| compound | space group | case | functional | net Bader charge of one hafnium atom located 2.0 Å from the centre of the defect [e] | net Bader charge of one oxygen atom located 2.2 Å from the centre of the defect [e] | net Bader charge of one oxygen atom located 2.3 Å from the centre of the defect [e] | net Bader charge of one hafnium atom located 2.3 Å from the centre of the defect [e] | mean Bader charge per atom for 4 O atoms lying 2.6 Å from the defect center [e] | net Bader charge of one hafnium atom located 2.6 Å from the centre of the defect [e] |
|---|---|---|---|---|---|---|---|---|---|
| monoclinic HfO₂ | P2₁/c, monoclinic | nitrogen-lithium pair (N_O–Liᵢ), 0 charge state, on the oxygen site with 4 hafnium neighbors between 2.14 and 2.25 Å | r²SCAN | 2.56 | -1.34 | -1.33 | 2.61 | -1.35 | 2.60 |